{"compound": "TMS-functionalized amorphous SiO₂ with 2.1 O-TMS groups/nm² and 2.1 OH groups/nm²", "system": "etch step (*O)3Si(OSi(CH3)3) + HF(g) → (*O)3SiF + Si(CH3)3(OH)(g) (HF replacing OSi(CH3)3), scission of the 1.59 Å bond at the Si with starting Si-O bonds of 1.59, 1.61, 1.65 and 1.65 Å, in-plane cell area 1.45 nm²", "method": "rev-vdW-DF2//r²SCAN+rVV10", "remark": "r2SCAN+rVV10 missed its lab check on barriers; one patch of a glass that a learned potential made; one site of one small amorphous model", "activation energy from the adsorbed state [eV]": 1.03, "transition-state energy minus the sum of the isolated reactant energies [eV]": 0.61, "Ea,rev (from adsorbed products) [eV]": 1.00}
{"compound": "otherwise Cl-terminated Si(001)-(2×1)", "system": "reaction Cl* + H* → HCl(g) (recombinative desorption) at the two atoms of one dimer (Si-Cl and Si-H), A = 2.36 nm² per surface cell", "method": "rev-vdW-DF2//r²SCAN+rVV10", "remark": "r2SCAN+rVV10 missed its lab check on barriers; the saddle may be that of another motion", "ΔE‡ [eV]": 2.36, "Ea,rev (from adsorbed products) [eV]": 0.15, "max(Ej − Ei) over all states i and later states j of the reaction path, including the desorbed state [eV]": 2.78}
{"compound": "(100)-(2×1) Si₀.₅Ge₀.₅ with one Cl on each dimer atom", "system": "etch step (*Si)SiCl3 + HCl(g) → *SiH + SiCl4(g) (HCl breaking the last Si-Si back bond; once the site has reacted with 2 HCl), surface area of 1.22 nm² per cell", "method": "rev-vdW-DF2//r²SCAN+rVV10", "remark": "r2SCAN+rVV10 missed its lab check on barriers; a higher saddle may lie on the way; a lower path may exist; includes the strain of a crowded layer; one random arrangement of the alloy", "activation energy from the adsorbed state [eV]": 1.78, "relative energy of the transition state, with the separated reactants as zero [eV]": 1.62, "reverse activation barrier relative to the adsorbed products [eV]": 3.44, "largest cumulative energy rise from any state to a later one on the reaction and desorption pathway [eV]": 1.78}